With r²SCAN, we obtain for Mg2Zn2Si4P3N5 in P1, triclinic (remark: doubtful: it includes the strain energy of another functional's geometry) an energy of mixing from MgZnSi2N4 and MgZnSi2P4 in the P21 structure of 100.1 meV/atom.